Computed values

MgPt2 (space group #227) was studied in LAK (remark: doubtful: it includes the strain energy of another functional's geometry), where its ΔEf equals -0.5 eV per atom.
y-YPS (+6.75% shear strain between [001] and [010]) was studied in r²SCAN, where its mean NN distance equals 1.725 Å, its shortest O–X distance (X in the first shell) equals 1.606 Å and its distance from O to its farthest first-shell neighbor equals 1.678 Å.
Within DD-r²SCANH, kyanite (Al2O5Si) (-1% biaxial strain in the (001) plane) (remark: doubtful: a label or description may not fit the structure that was computed) is found to have a calculated min. direct gap of 10.01 eV. In experiments on unstrained Al2O5Si (kyanite, P-1), the band gap is 9.4 eV (300 K, normal-incidence specular reflectance).
Within RPA@r²SCAN, InGe2 (space group I4/mmm) (remark: doubtful: it includes the strain energy of another functional's geometry) is found to have a ΔEf of 0.4 eV per atom.